## tungsten tetraboride [P63/mmc]
DFT-PBEsol results
elastic modulus C33: 992.8 GPa
elastic modulus C44: 185.2 GPa
ν (Hill average): 0.204
longitudinal sound speed in the polycrystalline material: 8.143 km s⁻¹
polycrystalline transverse sound velocity: 4.965 km s⁻¹
Debye temperature derived from elastic moduli: 810.1 K

## Pb3Cd2S2Se3 [R3m]
DFT (LDA) results
elastic modulus C33: 94.15 GPa
elastic modulus C44: 36.14 GPa
ν (Hill average): 0.315
longitudinal sound speed in the polycrystalline material: 3.670 km s⁻¹
polycrystalline transverse sound velocity: 1.909 km s⁻¹
Debye temperature derived from elastic moduli: 220.7 K

## ordered Ta0.8Nb0.2 [R-3m]
DFT-PBEsol results
elastic modulus C33: 292.9 GPa
elastic modulus C44: 65.18 GPa
ν (Hill average): 0.355
longitudinal sound speed in the polycrystalline material: 4.342 km s⁻¹
polycrystalline transverse sound velocity: 2.059 km s⁻¹
Debye temperature derived from elastic moduli: 265.0 K

## Ti2NP [R3m]
DFT-PBEsol results
elastic modulus C33: 414.1 GPa
elastic modulus C44: 180.8 GPa
Drude plasma energy ħω_p averaged over directions: 2.006 eV
intraband plasma energy for polarisation parallel to the basal plane: 2.045 eV
ħω_p,c: 1.928 eV
orientation-averaged ρλ product: 53.06 10⁻¹⁶ Ω m²